Computed values

formula, system, functional, remark, result
amorphous InGaZnO4, "O atom (of a hydroxyl; neighbours Zn at 1.99 Å (which has 4 O), In at 2.18 Å (6 O), Zn at 2.31 Å (5 O); H at 0.978 Å; 0.98 Å from the defect) at interstitial H (charge +1; as a hydroxyl; nearest metals Zn at 2.3 Å, In at 2.5 Å, Zn at 2.6 Å, Ga at 2.6 Å and Zn at 2.8 Å)", LAK ΔSCF on r2SCAN geometries, "a learned potential made the glass; without the cell's charged background, about 0.2 eV higher per unit of positive charge", core-level O 1s binding-energy shift (relative to its element's mean in the defect-free film) 1.38 eV
pristine W(110), "reaction CHO2* → H* + CO2 at a full inhibitor layer of HCOOH (bound by HCOOH → CHO2* + ½ H2; 7.4 per nm²), cell footprint 1.48 nm²", transition-state theory on r2SCAN+rVV10, this method missed its lab check on layers' densities and losses; a higher saddle may lie on the way, Arrhenius activation energy of the forward reaction (250 °C) 1.45 eV; log10 of the prefactor of the forward reaction in s⁻¹ (250 °C) 13.8; log10 of the rate constant of the forward reaction in s⁻¹ (250 °C) -0.2; log10 of the reverse rate constant in s⁻¹ (250 °C) 2.2